Computed values

[GGA-PBEsol] Co substituting for Ru at the Σ3 (111)[1-10] symmetric tilt grain boundary in CsCl-type RuAl, areal solute density 3.24 atoms/nm² (remark: the functionals differ on the solute's moment): cobalt solute magnetic moment = 0.00 μB
[LDA] Co substituting for Si at the Σ11 (113)[1-10] symmetric tilt grain boundary in fluorite CoSi2, 2.13 solute atoms per nm² (remark: the functionals differ on the solute's moment): cobalt solute magnetic moment = 0.00 μB
[LDA] Co at the symmetric (20-21)[1-210] tilt GB in Ru (hcp), substitutional at Ru site, 4.18 solute atoms/nm² (remark: the functionals differ on the solute's moment): cobalt solute magnetic moment = 0.00 μB
[GGA-PBEsol] Co at the Σ13 (510)[001] symmetric tilt grain boundary in fcc Cu, substituting for Cu, 1.02 solute atoms per nm²: cobalt solute magnetic moment = 1.68 μB
[LDA] Co substituting for Si at the (011) twin boundary in C54 TiSi2, 3.53 solute atoms per nm², with a the shortest axis and c the longest (remark: the functionals differ on the solute's moment): cobalt solute magnetic moment = 0.00 μB
[GGA-PBEsol] Co at the Σ5 (210)[001] symmetric tilt grain boundary in fcc Ir, substituting for Ir, 6.05 solute atoms per nm²: cobalt solute magnetic moment = 1.28 μB
[r²SCAN] Co substituting for Ni at the Σ5 (310)[001] symmetric tilt grain boundary in CsCl-type NiAl, 3.86 solute atoms per nm² (remark: the solute's site lies off the boundary plane; the functionals differ on the solute's moment): cobalt solute magnetic moment = 0.88 μB
[GGA-PBEsol] Co solute at the Rh Σ5(310)[001] STGB (fcc), substitutional at Rh site, 4.38 solute atoms/nm² (remark: the solute changed the boundary's structure): cobalt solute magnetic moment = 1.67 μB